CaMnFeSi2 in I-4m2, (100) surface, 7.7 Å film by HISS → workfunction 3.79 eV
TiIrPt2 in P4/mmm, Ni dopant on a Pt site (Ni_Pt), 1 out of 16 by hybrid DFT (HSE06) → DOS near EF (about ±0.4 eV) 0.407 states/eV per atom
LaScNi2Si2 in P-3m1, (11-20) facet, 4.1 Å thick film by HISS (remark: doubtful: it includes the strain energy of another functional's geometry) → surface energy 1.55 J/m²
Ca2HgBr6 in C2/m, sheet, 2 layers by r²SCAN+D3(BJ) → effective mass of electrons 0.58 m_0
Pd6CuIn in P4/mmm, Ag substituting for Pd (next to 2 Cu, 2 In and 8 Pd), 1 in 24 by DFT (r2SCAN) → DOS near EF (about ±0.4 eV) 0.794 states/eV per atom
BiAlTe3 in P2_1/m, (010) facet, 12.4 Å thick film by DFT (PBEsol) → CBM depth below vacuum 4.17 eV
Nb8RuAl3C4 in Imm2, neutral Ru interstitial, 32-atom cell, from the pure elements by DFT (r2SCAN) → formation enthalpy 0.28 eV
AlGeO3 in P-31m by MACE-MPA-0 (machine-learned potential) → bulk elastic modulus 142 GPa
SrCaHgP2 in Cmc2_1, Na dopant on a Sr site (Na_Sr), 1 out of 6 by DFT (r2SCAN) → a 4.227 Å, cell parameter along the b axis 16.93 Å, cell parameter along the c axis 6.917 Å, average distance from the dopant site to its 5 nearest neighbors 3.155 Å, relative variation of the volume per atom -0.417 %
Ag2BiInS4 in Pmn2_1, Si dopant on an In site (Si_In), 1 out of 4 by DFT (r2SCAN) → energy of substitution 0.39 eV
MgZn5S4Se2 in Cm by DFT (r2SCAN) → calculated largest spacing between adjacent energy levels near the Fermi level 2.473 eV, calculated highest occupied to lowest unoccupied eigenvalue gap 2.473 eV
Nb2Rh3Ni3 in Pmmm by DFT (r2SCAN) → DOS near EF (about ±0.4 eV) 0.604 states/eV per atom